Simulation summary

| Compound | Space group | System | Method | Remark | Result |
|---|---|---|---|---|---|
| Sn | Ia-3 | (110) slab, 8.4 Å film, hydrogen-capped | PBE | - | CBM depth below vacuum 4.46 eV |
| Cd2MgS3 | P3m1 | neutral Mg vacancy, 24-atom cell | PBEsol | doubtful: the moment doesn't fit the electron count, so bands are partly filled on this k-mesh | total spin magnetic moment of the cell 1.505 Bohr magnetons; max. atomic spin moment ms 0.219 Bohr magnetons |